{"formula": "AlCu4Sc5", "sg": "P4/mmm", "xc": "DFT (PBEsol)", "volume [Å³ per atom]": 17.0}
{"formula": "Al2CaO4", "sg": "P21/m", "case": "Cr_Al defect (site 2 of 2), substituted fraction x = 1/8", "xc": "SCAN+rVV10", "net spin moment of the cell [μB]": 3, "largest spin moment on one atom [μB]": 2.769}
{"formula": "AlGaMgO4", "sg": "C2/m", "case": "Al_Ga^{0} defect, periodic cell with 42 atoms", "xc": "r2SCANh", "calculated widest gap near the Fermi level [eV]": 5.637, "calculated gap between filled and empty levels [eV]": 5.637}
{"formula": "GaIr3Y2", "sg": "R-3m", "case": "Zn_Ga defect, substituted fraction x = 1/4", "xc": "PET-OMAD-S (machine-learned potential)", "substitution energy [eV]": 0.75}